Calculated properties

InNbS2 in P-6m2 was studied in r²SCAN, where its net spin moment equals 0.00 μ_B/atom.

BaPd2Ge2 in I4/mmm was studied in r²SCAN, where its net spin moment equals 0.00 μ_B/atom.

Within r²SCAN, VRuIr6 in P4_332 is found to have a net spin moment of 0.00 μ_B/atom.

Within r2SCAN+rVV10, HgSe7 in P3_121 is found to have a net spin moment of 0.00 μ_B/atom.

Within r²SCAN, LaBS3 in Pna2_1 is found to have a net spin moment of 0.00 μ_B/atom.

Within r2SCAN+U, GdNi2O4 in P2_1/c (remark: the magnetic order is undecided) is found to have a net spin moment of 0.00 μ_B/atom.

Sc2SbTe in P4/mmm was studied in r2SCAN+rVV10, where its net spin moment equals 0.00 μ_B/atom.

Within r2SCAN+U, Rh2WO6 in P-31m is found to have a net spin moment of 0.00 μ_B/atom.

Ag2Hg2GaAsSe6 in Cm was studied in BEEF-vdW, where its net spin moment equals 0.00 μ_B/atom.

CaGe2O5 in Pbam was studied in r²SCAN, where its net spin moment equals 0.00 μ_B/atom.

Within HSE06, SrZn2TiTaN5 in Cc is found to have a net spin moment of 0.00 μ_B/atom.

Within rev-vdW-DF2, InTaS2 in P6_3/mmc is found to have a net spin moment of 0.00 μ_B/atom.